Simulation summary

When a surface O atom (bonded to H and 2 Ga; donating an H bond to O; 0.1 Å below the adsorbate-free surface's top heavy atom; one of 2 alike) beside reacted H2O2 (split into O2 (on Ga) and 2 × H (on O)) on bare β-Ga2O3(010) (coverage 0.73 per nm²) is calculated with r²SCAN+rVV10 (remark: the surface is metastable, as it has a lower form; other products may be lower), the oxygen–hydrogen bond length is 0.98 Å, the d_min(O–Ga) is 1.88 Å, the length of the longest oxygen–gallium bond is 1.94 Å and the hydrogen-bond distance from the donated H to the O acceptor is 1.86 Å.

When a surface O atom (bonded to H and Hf, and to Si of the adsorbate; 1.3 Å below the adsorbate-free surface's top heavy atom) beside intact adsorbed SiH2 on non-crystalline HfO2 carrying 6.7 OH per nm² of surface (coverage 0.84 per nm²) is calculated with r²SCAN+rVV10 (remark: one small patch, and a learned potential made the glass; at best metastable, as a reacted form is lower; a bond of the surface opens), the oxygen–hydrogen bond length is 0.96 Å, the oxygen–hafnium bond length is 2.37 Å and the O–Si(ads) bond length is 1.75 Å.

We ran r²SCAN+rVV10 on a surface O atom (bonded to H and 2 Ti; level with the adsorbate-free surface's top heavy atom) beside reacted hexafluoroacetylacetone (enol) (split into C5HF6O2 (on Ti) and H (on O)) on bare rutile TiO2(110) (coverage 0.87 per nm²) (remark: other products may be lower) and found that its oxygen–hydrogen bond length is 0.96 Å, its d_min(O–Ti) is 2.01 Å and its length of the longest oxygen–titanium bond is 2.02 Å.

When a surface O atom (bonded to H and 2 Zr, and to Hf of the adsorbate; 0.2 Å above the adsorbate-free surface's top heavy atom) beside the adsorbed product of the step O-Hf(NEtMe)3* + H2O → O-Hf(NEtMe)2(OH)* + HNEtMe (earlier: Hf(NEtMe)4 binds at O-H and loses NEtMe as HNEtMe) on hydroxylated monoclinic ZrO2(001) surface (7.5 bridging OH/nm²) (coverage 0.93 per nm²) is calculated with r²SCAN+rVV10 (remark: the product may have lower forms), the oxygen–hydrogen bond length is 0.96 Å, the d_min(O–Zr) is 2.25 Å, the length of the longest oxygen–zirconium bond is 2.40 Å and the O–Hf(ads) bond length is 2.19 Å.

When a surface O atom (bonded to H, and to Zr of the adsorbate; donating an H bond to Cl; level with the adsorbate-free surface's top heavy atom) beside reacted ZrCl4 (split into Cl3HOZr (with OH from the slab, on O) and Cl (on Ge)) on Ge(100)-(2×1) with one OH and one H coadsorbed on each dimer in a non-alternating arrangement along the row (coverage 0.78 per nm²) is calculated with r²SCAN+rVV10 (remark: other products may be lower), the oxygen–hydrogen bond length is 0.97 Å, the O–Zr(ads) bond length is 1.92 Å and the hydrogen-bond distance from the donated H to the Cl acceptor is 2.24 Å.